a 6-atom Ti cluster on Ag(111), lowest form found, unreacted with the surface; r2SCAN+rVV10 (remark: this method missed its lab check; rests on an intact structure that is metastable against reacting with the surface); binding energy per atom relative to isolated adatoms (positive = bound): 1.00 eV; single-atom removal energy, referenced to an isolated adatom on the surface: 1.45 eV; formation energy per atom relative to the bulk metal: 1.33 eV; E_b = (E_slab + n E_atom − E_cluster/slab)/n: 3.54 eV; energy required to break up into separate 4- and 2-atom clusters on the surface: 2.12 eV; energy required to break up into separate 3- and 3-atom clusters on the surface: 1.54 eV
ruthenium monosilicide (RuSi) (Pm3̄m), free-standing (110) nanofilm (thickness 1.86 nm), thickness of 9 atomic planes; r2SCAN; density of states at the Fermi level: 0.247 states/(eV atom)